{"formula": "amorphous HfO2 with 6.7 F per nm²", "case": "reaction F* + Hf(MeCp)2Me(OMe) → Me* + Hf(MeCp)2F(OMe) (Hf(MeCp)2Me(OMe) = methoxo(methyl)bis(methylcyclopentadienyl)hafnium), 1.19 nm² cell, gas at 10 Pa", "xc": "transition-state theory on optB88-vdW//r2SCAN+rVV10", "remark": "r2SCAN+rVV10 missed its lab check on sticking probabilities; a lower path may exist; one patch of a glass that a learned potential made; the slab has a lower form; with estimated vibrations", "log10(k/s⁻¹) from the adsorbed state at 250 °C": -1.2}